Calculated properties

r2SCAN run on interstitial hydrogen in amorphous gallium zinc oxide (Ga:Zn = 1:2), structure 3, 156 atoms per cell (remark: a learned potential made the glass; not checked against measurements) finished: average energy across every O site relative to the most stable form found, +1 charge state = 0.99 eV, σ_E over all O sites, q = +1 = 0.41 eV